Computed values

We ran r2SCAN+rVV10 on Cu(111) on N-ended Ta2N(−12−11) (ε-Fe2N structure) and found that its work of separation W$_{sep}$ is 2.90 J m-2, its work of adhesion W$_{ad}$ (at most 2γ_metal) is 2.90 J m-2, its equilibrium contact angle is 55.6 ° and its separation between the metal and substrate slabs is 1.42 Å.

When Fm$\bar{3}$m RbI (110) on I$\bar{4}$2d CuInSe$_{2}$ (101) is calculated with r2SCAN+rVV10, the work of separation W$_{sep}$ is 0.437 J m-2, the shortest nearest-neighbour distance across the interface is 2.91 Å and the interface dipole barrier is -1.55 eV.

We ran r2SCAN+rVV10 on P31c Si$_{3}$N$_{4}$ (10$\bar{1}$0) on Fm$\bar{3}$m Rb$_{2}$O (110) and found that its work of separation W$_{sep}$ is 2.37 J m-2, its shortest nearest-neighbour distance across the interface is 1.59 Å and its interface dipole barrier is 2.96 eV.

When Fm-3m LaS(100) on Pnnm FeP2(101) is calculated with r2SCAN+rVV10 (remark: this method failed a lab check: work of separation), the work of separation W$_{sep}$ is 2.44 J m-2.

We ran r2SCAN+rVV10 on P6$_{3}$/mmc Mg (10$\bar{1}$0) on Pca2$_{1}$ HfO$_{2}$ (100), fit 2 (remark: this method failed a lab check: work of separation) and found that its work of separation W$_{sep}$ is 1.10 J m-2.

We ran r2SCAN+rVV10 on Cmc2$_{1}$ Cs$_{2}$Se$_{3}$ (110) on F$\bar{4}$3m InP (111)B, fit 2 and found that its work of separation W$_{sep}$ is 0.863 J m-2, its shortest nearest-neighbour distance across the interface is 2.29 Å and its interface dipole barrier is -0.995 eV.

When Im$\bar{3}$m Na (100) on Fm$\bar{3}$m Rh (100) is calculated with r2SCAN+rVV10, the work of separation W$_{sep}$ is 1.95 J m-2, the shortest nearest-neighbour distance across the interface is 2.84 Å and the contact potential difference is -2.48 eV.

We ran r2SCAN+rVV10 on Fm$\bar{3}$m Al (110) on P6$_{3}$/mcm Hf$_{5}$Al$_{3}$N (10$\bar{1}$0) and found that its work of separation W$_{sep}$ is 2.81 J m-2, its shortest nearest-neighbour distance across the interface is 2.61 Å and its contact potential difference is -0.490 eV.

When TiN (001) bonded to tungsten carbide-type MoC (10$\bar{1}$0) is calculated with r2SCAN+rVV10, the work of separation W$_{sep}$ is 2.51 J m-2, the work of adhesion W$_{ad}$ (at most 2γ_metal) is 2.51 J m-2, the equilibrium contact angle is 66.0 ° and the separation between the metal and substrate slabs is 2.09 Å.

When Fm-3m LaSe(100) on Fm-3m TbTe(100) is calculated with r2SCAN+rVV10, the work of separation W$_{sep}$ is 1.22 J m-2, the shortest nearest-neighbour distance across the interface is 2.87 Å and the contact potential difference is -1.01 eV.

We ran r2SCAN+rVV10 on Im$\bar{3}$m Li (110) on Ccce AuSn$_{4}$ (010), fit 2 and found that its work of separation W$_{sep}$ is 1.58 J m-2, its shortest nearest-neighbour distance across the interface is 2.63 Å and its contact potential difference is -1.10 eV.

We ran r2SCAN+rVV10 on P6$_{3}$22 Ni$_{3}$N (0001) on I4/mmm Sr$_{2}$TiO$_{4}$ (001) (remark: this method failed a lab check: work of separation) and found that its work of separation W$_{sep}$ is 1.23 J m-2.

When Fm$\bar{3}$m Ag (111) on I$\bar{4}$2d ZnCN$_{2}$ (110) is calculated with r2SCAN+rVV10 (remark: this method failed a lab check: work of separation), the work of separation W$_{sep}$ is 0.727 J m-2.

We ran r2SCAN+rVV10 on Ia-3 Sc2O3(100) on I4/mmm Ba2ZrS4(001) and found that its work of separation W$_{sep}$ is 1.11 J m-2, its shortest nearest-neighbour distance across the interface is 2.56 Å and its interface dipole barrier is -0.497 eV.

When Fm$\bar{3}$m Pt (110) on I4/mcm Hf$_{2}$Si (211) is calculated with r2SCAN+rVV10, the work of separation W$_{sep}$ is 5.63 J m-2, the shortest nearest-neighbour distance across the interface is 2.31 Å and the contact potential difference is 1.21 eV.

We ran r2SCAN+rVV10 on Fm$\bar{3}$m NdTe (100) on P6$_{3}$/mmc Ru (0001), fit 3 and found that its work of separation W$_{sep}$ is 2.20 J m-2, its shortest nearest-neighbour distance across the interface is 2.69 Å and its contact potential difference is -1.70 eV.